{"compound": "Ti2Nb2CN3", "space_group": "R-3m", "system": "spin-orbit: if heavy", "method": "r2SCAN with the coupling to phonons", "Sommerfeld coefficient γ in r2SCAN, with any correction for spin-orbit coupling [mJ/(mol K²)]": 14.72}
{"compound": "Ti-Al compound Ti₇Al", "space_group": "P6̄m2, #187", "system": "spin-orbit: if heavy", "method": "r2SCAN with the coupling to phonons", "Sommerfeld coefficient γ in r2SCAN, with any correction for spin-orbit coupling [mJ/(mol K²)]": 23.72}
{"compound": "Sc₄Mo₅C₉ (scandium molybdenum carbide)", "space_group": "P6̄m2, #187", "system": "spin-orbit: if heavy", "method": "r2SCAN with the coupling to phonons", "Sommerfeld coefficient γ in r2SCAN, with any correction for spin-orbit coupling [mJ/(mol K²)]": 69.24}
{"compound": "ZrNb2C3", "space_group": "I4/mmm", "system": "spin-orbit: if heavy", "method": "r2SCAN with the coupling to phonons", "Sommerfeld coefficient γ in r2SCAN, with any correction for spin-orbit coupling [mJ/(mol K²)]": 9.06}